r2SCAN on HSE06 geometries predicts that the nitrogen-fluorine pair (N_O–F_O) in zinc oxide ZnO (charge +1, spin 1/2, about Cs symmetry, nucleus: Zn with 1 N at 1.94 Å and 3 O at 1.98 to 1.99 Å, 1.94 Å from the atom with the most spin) has a zinc-67 nuclear quadrupole coupling constant (NQCC) of -14.2 MHz and a ∫(ρ↑ − ρ↓) dV over the atom's Voronoi cell of 0.017 electrons.